{"formula": "Si-containing (21-31) twin boundary (TB) in HCP Ru", "case": "substitutional (Ru replaced), solute loading 1.07 atoms per nm²", "xc": "r²SCAN", "min. Si-Ru interatomic distance, d_min [Å]": 2.34, "Bader charge qB of the Si impurity [e]": 0.58, "normal expansion relative to the clean grain boundary [Å]": -0.02}
{"formula": "H/Ge(100)-(2×1) (two H per dimer, one on each atom)", "case": "recoil ejection of Ge from the surface, 0 K, 1.28 nm² cell, Ge kicked outward along the normal, 4 Ge-Ge bonds to the surface, 2.72 Å below the topmost atom", "xc": "r²SCAN", "remark": "this method missed its lab check on differences between elements' cohesive energies", "energy to remove a neutral Ge atom to infinity without relaxation [eV]": 7.62}
{"formula": "amorphous In-Ga-Zn oxide (In:Ga:Zn = 2:1:3)", "case": "Zn atom (bonded to 4 O; 3.13 Å from the defect) at an O vacancy holding one H (charge -1; as H on metal; the missing O was bonded to 1 In and 3 Zn; nearest metals In at 1.6 Å, Zn at 2.0 Å, Zn at 2.0 Å, Zn at 2.2 Å and Zn at 3.1 Å)", "xc": "LAK on r²SCAN geometries", "remark": "such values missed their lab check; a learned potential made the glass; it may ionize in a larger cell; metals trap two of the electrons, and in HSE06 such forms are almost never as stable as charge +1", "⁶⁷Zn quadrupolar coupling constant C_Q [MHz]": 18.1}
{"formula": "β-Si3N4(0001) termination carrying 6.0 OH + 6.0 NH per nm²", "case": "C atom (bonded to 3 H and C; 1.8 Å above the adsorbate-free surface's top heavy atom; one of 2 alike) of intact adsorbed GaEt3, at a coverage of 0.67/nm²", "xc": "r²SCAN ΔSCF on r²SCAN+rVV10 geometries", "remark": "its lab check passed, but had no case like this; the surface is metastable, as it has a lower form", "C 1s binding energy (referenced to the vacuum level of the adsorbate-free surface, calibrated to one measured line) [eV]": 289.53}
{"formula": "hydrogen interstitial defect in a-Ga-Zn-O, Ga/Zn = 1/1", "case": "mean over 8 sites with 1 Ga + 1 Zn around the site, Fermi level at the conduction band minimum, against ½H2", "xc": "HSE06", "remark": "a learned potential made the glass; not checked against measurements", "E_f (q = -1, hydride only at q = -1) [eV]": 0.70}
{"formula": "amorphous InGaZnO4 slab bearing 6.9 OH per square nanometer of surface", "case": "band of the antisymmetric Si-C stretch of CH3 bonded to Si (mixed with the rock of CH3 bonded to Si; 2 modes per cell) at the reacting site after the step O-H* + SiMe3(NMe2) → O-SiMe3* + HNMe2, simulation cell of 1.2 nm²", "xc": "r²SCAN+rVV10", "remark": "one small patch, and a learned potential made the glass; the product may have lower forms", "mean bond length ⟨r⟩ of the stretching bonds [Å]": 1.868, "Cartesian force constant of the bonded pair projected onto the bond axis [eV/Å²]": 14.7, "portion of the band attributable to the stated motion [%]": 51}
{"formula": "clean a-Al2O3 slab", "case": "surface Al atom (bonded to 3 O, and to C and Zn of the adsorbate; level with the adsorbate-free surface's top heavy atom) beside intact adsorbed ZnEt2, at a coverage of 0.90/nm²", "xc": "PBEsol ΔSCF on r²SCAN+rVV10 geometries", "remark": "its lab check passed, but had no case like this; one small patch, and a learned potential made the glass; its calibration, in a metal, may not carry over; at best metastable, as a reacted form is lower; a bond of the surface opens", "Al 2p3/2 binding energy (referenced to the vacuum level of the adsorbate-free surface, calibrated to one measured line) [eV]": 78.62}
{"formula": "O3 adsorbed on Ir(111) precovered with 1.9 (Cp) per nm²", "case": "1.61 nm² cell", "xc": "rev-vdW-DF2", "remark": "this method missed its lab check on clean surfaces; includes a transfer of charge that depends on the cell, and is probably overstated; an adsorbed state may be short-lived; only a state on top of the layer, and a chemisorbed one may have been missed; it may split as it lands; the layer has a lower arrangement that the search missed", "adsorption energy E_ads (negative = bound) [eV]": -0.91}
{"formula": "amorphous In-Ga-O with In:Ga = 1:2", "case": "Ga atom (bonded to 4 O; 3.80 Å from the defect) at interstitial H (charge +1; as a hydroxyl; nearest metals Ga at 2.5 Å, Ga at 2.7 Å, Ga at 2.7 Å, In at 2.7 Å and Ga at 3.3 Å)", "xc": "LAK on r²SCAN geometries", "remark": "such values missed their lab check; a learned potential made the glass", "NQCC C_Q for Ga-71 [MHz]": 10.3}
{"formula": "aqueous cleavage of the Si-Si bond of SiH(OH)-Si on an edge of a ten-atom cage cut from silicon and capped with H, as on a (100) face (a cluster model of silicon) by acid hydrolysis with H3O⁺", "case": "3 extra explicit H2O, [etchant] = 1 M, direct route, no adduct", "xc": "ωB97M-V/C-PCM//B3LYP-D4", "remark": "this method missed its lab check; in ωB97M-V/SMD it lies below a neighboring minimum, so is no barrier from that side; probably too high, as the hydronium must stay beside the bond", "Gibbs free energy of TS2 (2 H transfers) relative to the separated reactants at 25 °C [kJ mol⁻¹]": 140.3}
{"formula": "cubic gallium monoarsenide", "case": "Mg replacing Ga complexed with Si replacing Ga, charge 0, atom: Mg with 4 As at 2.53 to 2.57 Å, part of the defect", "xc": "r²SCAN", "ground-state Bader charge of Mg [e]": 1.53}
{"formula": "reaction Ru(acac)2(CO)2* → Ru(acac)2(CO)* + CO* on Ru/Si-terminated CsCl-type RuSi(110)", "case": "acac: acetylacetonate", "xc": "r²SCAN+rVV10//rev-vdW-DF2", "remark": "the same calculation in rev-vdW-DF2 missed its lab check", "activation energy (Ea) relative to the adsorbed reactant state [eV]": 0.31}
{"formula": "single Sb adatom on Si(100)-(2×1):H (1 H per Si dimer atom)", "xc": "transition-state theory on rev-vdW-DF2 with r²SCAN+rVV10's prefactor", "remark": "the same calculation in r2SCAN+rVV10 missed its lab check on barriers", "surface-diffusion hop rate per path, lowest-barrier direction, 25 °C [s⁻¹]": 2.8e-18, "surface-diffusion hop rate per path, lowest-barrier direction, 100 °C [s⁻¹]": 3.7e-12, "surface-diffusion hop rate per path, lowest-barrier direction, 250 °C [s⁻¹]": 3.4e-05, "surface-diffusion hop rate per path, lowest-barrier direction, 400 °C [s⁻¹]": 0.25}
{"formula": "P21/c monoclinic phase of HfO2 with Si dopants on 6.25% of cation sites and Ti co-dopants on 6.25%", "case": "stress-free, Hf28Si2Ti2O64 SQS supercell, one configuration", "xc": "r²SCAN+rVV10", "remark": "a more distorted form of the stress-free monoclinic phase is lower", "β [°]": 98.8, "cell volume divided by the number of cation sites [Å³]": 33.69}
{"formula": "vacancy on the Ga site near the interface of Al2O3 and GaN (0001)", "case": "d = 0.8 Å into GaN, interface 1: Ga-polar GaN(0001)/Al2O3", "xc": "HISS", "remark": "one site in one model; the defect moves or rebonds away from this site; includes a wider rearrangement of the stack; the same calculation in HSE06 missed its lab check", "+4/+3 trap level above the GaN valence band edge [eV]": 0.72, "+3/+2 trap level above the GaN valence band edge [eV]": 1.89, "+2/-1 trap level above the GaN valence band edge [eV]": 1.97, "+2/-2 trap level above the GaN valence band edge [eV]": 2.01}
{"formula": "WO3 glass", "case": "reaction W-O + NH3 → W-NH2 + H-O of one molecule with one W-O bond, at one 1.7 Å bond picked as typical, with the attacked W bonded to 5 O, and the leaving O to 1 W, in the product", "xc": "r²SCAN+rVV10", "remark": "a learned potential made the glass; its cells are open ones, with large voids; the attacked bond doesn't fully break", "net Bader charge of the tungsten atom under attack [e]": 3.10, "net Bader charge on the departing O [e]": -1.12, "q_Bader(N of the molecule) [e]": -1.24, "atoms-in-molecules (AIM) net charge of the transferred hydrogen [e]": 0.69}
{"formula": "a-InGaZnO (In:Ga:Zn = 3:2:1)", "case": "O atom (bonded to 3 In; 3.72 Å from the defect) at interstitial H (charge -1; as H on metal; nearest metals In at 1.8 Å, Ga at 2.5 Å, Zn at 2.7 Å, In at 3.0 Å and Ga at 3.1 Å)", "xc": "HSE06 on r²SCAN geometries", "remark": "such values missed their lab check; a learned potential made the glass; usually not the lowest form at this charge", "C_Q (e²qQ/h) of ¹⁷O [MHz]": 3.39}
{"formula": "Sr-deficient perovskite SrZrO3 with 1 Sr-site vacancy and 2 Sr-site Bi per 8 f.u.", "case": "most stable configuration found, fully relaxed, Pm symmetry, pseudocubic a ≤ b ≤ c, clamped single-domain values at 0 K", "xc": "PBEsol", "remark": "not checked against measurements; the cell is polar, so this may be a frozen ferroelectric's response", "ΔD/(ε0 ΔE) along a between E = ±1 MV/cm": 51.1, "induced polarization along the a axis at E = 1 MV/cm [μC cm⁻²]": 4.44, "dielectric energy density under a field of 1 MV/cm applied along a [J/cm³]": 2.22}
{"formula": "(111)-oriented CoSi2 with a bare surface ending in the atomic planes Si, Co, Si", "case": "Cl atom (in Cl2MoO; bonded to Mo, and to Si of the surface) of reacted MoOCl4 (split into Cl2MoO (on Co and Si), Cl (on Si) and Cl (on Co and Si)), at a coverage of 0.91/nm²", "xc": "r²SCAN ΔSCF on r²SCAN+rVV10 geometries", "remark": "not checked against measurements; other products may be lower", "Cl 2p3/2 BE shift (after adding the work function of the surface without adsorbates, reference: Cl attached to Mo in MoOCl4 vapor) [eV]": -2.09, "Cl 2p3/2 BE shift, initial-state part (adsorbate-free surface WF added, reference: Cl bonded to Mo in gas-phase MoOCl4) [eV]": 0.06, "Cl 2p3/2 BE shift due to final-state effects, referenced to Cl bound to Mo in MoOCl4 vapor (WF of the adsorbate-free surface added to the BE) [eV]": -2.15}
{"formula": "amorphous La2Si2O7", "case": "reaction Si-O + CH3OH → Si-OCH3 + H-O of one molecule with one Si-O bond, at one 1.62 Å bond picked for a low transition state, with the attacked Si bonded to 4 O, and the leaving O to 1 Si and 2 La at angles of 85° and 125° to the bond", "xc": "transition-state theory on r²SCAN+rVV10", "remark": "not checked against measurements; a learned potential made the glass; other bonds change too; may be several orders of magnitude too high; the search is unsure in glasses with a metal; rough, as the saddle's unstable mode wasn't resolved; no tunnelling or back reaction", "log₁₀ of the pseudo-first-order rate constant per bond in s⁻¹, in equilibrium with gas at 1 bar and 25 °C": -4.3}
{"formula": "SiH2Cl2* dissociation to SiHCl2* + H* on the (10-12) face of Si-terminated NbSi2 carrying 3.9 N(CH3)2 per nm²", "case": "A = 1.53 nm²", "xc": "optB88-vdW//rev-vdW-DF2", "remark": "not checked against measurements; an adsorbed state may be short-lived; it may split as it lands; the surface itself rearranges; the layer rearranges into a higher form than its reference, and a lower one may exist", "ΔE of reaction with adsorbates at infinite separation [eV]": -0.04}
{"formula": "Bi_6 on single-layer MoSe2", "case": "prior to any reaction with the substrate", "xc": "r²SCAN+rVV10", "remark": "this method missed its lab check; the flat form isn't level", "relative energy of the upright or heaped isomer with respect to the flat-lying isomer [eV]": -2.07}
{"formula": "gas-phase reaction MoH3Cl2 + H2 → MoH4Cl + HCl", "xc": "collision-limit rate theory on ωB97M-V//ωB97X-D3(BJ)", "remark": "this method missed its lab check on rates; no saddle was found, and the real rate may be far lower", "upper bound on log10 k_HPL at 100 °C (k in cm³/molecule/s)": -27.6, "upper bound on log10 k_HPL at 200 °C (k in cm³/molecule/s)": -23.4, "upper bound on log10 k_HPL at 300 °C (k in cm³/molecule/s)": -20.7, "upper bound on log10 k_HPL at 400 °C (k in cm³/molecule/s)": -18.8}
{"formula": "Zr at a Σ = 13 (431)[-111] symmetric tilt GB in face-centred cubic Cu", "case": "one impurity atom per 0.98 nm²", "xc": "r²SCAN", "remark": "only its sign was checked against measurements", "Rice-Wang change in work of separation per solute atom, solute at its most stable site on either fracture surface (negative if embrittling) [eV]": 0.89, "segregation-induced change in ideal work of fracture per unit area, solute at its most stable site on either fracture surface [J m⁻²]": 0.15}
{"formula": "dissociation of Ru(CH3CH(CH2)CH3)Cl3* into RuCl3* and CH3CH(CH2)CH3* on Al/Ru-terminated RuAl(110)", "xc": "RPBE//rev-vdW-DF2", "remark": "this method puts whole depositions too far uphill", "ΔE of reaction with adsorbates at infinite separation [eV]": 0.44}
{"formula": "tetragonal (P42/nmc) ZrO2 with Ca on 6.25% of the cation sites and compensating vacancies on 3.12% of the O sites", "case": "clamped to the polar phase's (111) plane at 0% biaxial strain, in its own lowest orientation, one quasi-random Zr30Ca2O62 cell", "xc": "r²SCAN+rVV10", "effective coordination number around Ca": 7.2, "d_mean(Ca), bond length [Å]": 2.373, "effective coordination number around Zr": 6.7, "d_mean(Zr), bond length [Å]": 2.153, "effective coordination number around O": 3.4, "d_mean(O), bond length [Å]": 2.161}
{"formula": "baddeleyite-type hafnium dioxide", "case": "Si replacing Hf complexed with W replacing Hf, total magnetization (μB): 1 for q = +1, 2 for q = 0, metastable minimum for q = +1", "xc": "HSE06", "remark": "the carrier changes its orbital on the way; such barriers missed their lab check, and real ones can be far lower", "classical barrier for electron capture at charge state +1 (configuration-coordinate diagram) [eV]": 0.59, "non-radiative electron-capture barrier by Marcus theory, starting from charge state +1 [eV]": 0.58}
{"formula": "crystalline Si3Ge (P-4m2) with 7.5×10²⁰ cm⁻³ of S impurities at 2.08% Si-site occupancy", "case": "chemically ordered alloy, neutral supercell dopants, site coordinated by 2 Si + 2 Ge, host r2SCAN lattice constants, mm2 site symmetry, SOC neglected", "xc": "HSE06 on r²SCAN geometries", "remark": "not checked against measurements; another form is close in energy, and other methods may prefer it; a negative gap means that bands overlap; its carriers are neither clearly free nor bound", "calculated eigenvalue gap between occupied and empty bands of the doped system on the k-mesh used [eV]": -0.250}
{"formula": "hydrogen interstitial defect in a-In-Hf-O, In/Hf = 5/1", "case": "mean over 8 sites with 3 In around the hydroxyl's O", "xc": "HSE06", "remark": "a learned potential made the glass; not checked against measurements", "minimum single-hop proton migration barrier to another O, q = +1 [eV]": 0.69}
{"formula": "tetragonal iridium(IV) oxide (IrO2)", "sg": "P4_2/mnm, #136", "case": "interstitial Si (Si_i) diffusion", "xc": "HSE06 on r²SCAN geometries", "remark": "not checked against measurements; a hybrid on so coarse a k-mesh is unreliable in a metal", "migration energy along [001] [eV]": 1.01}
{"formula": "Si2N2O glass", "case": "reaction Si-O + CH3OH → Si-OCH3 + H-O of one molecule with one Si-O bond, representative scissile bond of 1.64 Å, attacked Si center bearing 1 O and 3 N, departing O 2-fold coordinated by Si with a bond angle of 114°", "xc": "PBE0-D3(BJ) on r²SCAN+rVV10 geometries", "remark": "the same calculation in r2SCAN+rVV10 missed its lab check on reaction energies; a learned potential made the glass; other bonds change too; the attacked bond doesn't fully break", "energy of reaction from the separated gas molecule and glass, negative when energetically favored [eV]": 2.40}
{"formula": "adsorbate-free β-phase Ga2O3(010)", "case": "ordered monolayer of the sulfonic acid C12H26O3S (R-SO3H → RSO3* + H*, R = dodecyl, H* on a surface anion), packing density 1.46 molecules/nm², 1 per supercell", "xc": "optB88-vdW on rev-vdW-DF2 geometries", "remark": "not checked against measurements; the uncoated surface has a lower, rebuilt form", "per-molecule reaction energy ΔEr (from the uncoated surface and gaseous reactant, ΔEr < 0 favorable) [eV]": -4.69}